Simulation summary

PBEsol run on Ca2Os2SiGeC in Cm finished: bulk modulus = 104 GPa
PET-OMat-S (machine-learned potential) run on ordered Mg₀.₅Zn₀.₅S₀.₅Se₀.₂₅Te₀.₂₅ in Pm, monoclinic finished: bulk modulus = 51 GPa
PET-OMAD-S (machine-learned potential) run on AgBa₂P in R3̄m, rhombohedral finished: bulk modulus = 23 GPa
SevenNet-l3i5 (machine-learned potential) run on Ba₃Hf₂O₉Pb in P3̄m1, trigonal finished: bulk modulus = 141 GPa
PBEsol run on As₆BaCa₈ in R3̄, rhombohedral finished: bulk modulus = 38 GPa
PBEsol run on LiBa2AgSb2 in P-6m2 finished: bulk modulus = 40 GPa
MACE-MPA-0 (machine-learned potential) run on MgPd4Zn2Ga in P4/mmm finished: bulk modulus = 111 GPa
PBEsol run on Hg₃STe₂ in P3m1, trigonal finished: bulk modulus = 45 GPa
PBEsol run on ordered Mg₀.₅Zn₀.₅Zr in P4mm, tetragonal finished: bulk modulus = 77 GPa
SevenNet-0 (machine-learned potential) run on C₃HfTa₂ in Immm, orthorhombic finished: bulk modulus = 303 GPa
PBEsol run on YScPt4Zn6 in Immm finished: bulk modulus = 144 GPa
PET-OMAD-S (machine-learned potential) run on nickel diantimonide in Pnnm, orthorhombic finished: bulk modulus = 92 GPa